Simulation summary

HgPb2Sn in Cm, monoclinic | DFT (PBEsol) | calculated band-gap energy 0.0 eV
TaAl12 (001) surface in Im-3, cubic, 11.5 Å slab | r2SCAN meta-GGA | mean density of states in a window of roughly ±0.2 eV centred on E_F 0.381 states/eV per atom